r2SCAN meta-GGA predicts that the MgRu2Sc3(001) surface (P4/mmm, no. 123) has a surface energy of 0.82 J/m². r2SCAN+rVV10 gives the (111) surface of La4As3 (I-43d) a surface energy of 1.17 J/m². r2SCAN+rVV10 gives the Al2MgN4Si(120) surface (Pmn2_1, no. 31) a surface energy of 2.43 J/m². r2SCAN meta-GGA gives the (11-23) surface of palmierite-type Ba3Nb2O8 (R-3m) a surface energy of 0.66 J/m².